Simulation summary

linear response in PBEsol predicts that Ag3SiS4 [I-42m] has an electron-phonon coupling λ of 0.82. linear response in r2SCAN gives the scandium titanium nitride Sc$_4$TiN$_5$ [I4/m, tetragonal] (spin-orbit: if heavy) an electron-phonon coupling λ of 0.34. linear response in r2SCAN predicts that WC-type vanadium nitride [P-6m2, hexagonal] has an electron-phonon coupling λ of 0.05. As measured, VN (Fm-3m) has an electron–phonon coupling constant of 0.54 (by McMillan's formula, Coulomb parameter 0.11). linear response in r2SCAN gives intermetallic MoZn$_7$ [Fm-3m, cubic] an electron-phonon coupling λ of 0.28. linear response in r2SCAN gives intermetallic SrCaAl$_4$ [F-43m, cubic] an electron-phonon coupling λ of 0.40. linear response in r2SCAN predicts that the strontium copper silicide Sr$_3$Cu$_2$Si$_3$ [Cmcm, orthorhombic] has an electron-phonon coupling λ of 0.41. linear response in r2SCAN gives the zirconium titanium carbide ZrTiC$_2$ [R-3m, rhombohedral] an electron-phonon coupling λ of 0.22. linear response in r2SCAN gives ZrNiAl-type RuScSi an electron-phonon coupling λ of 0.34.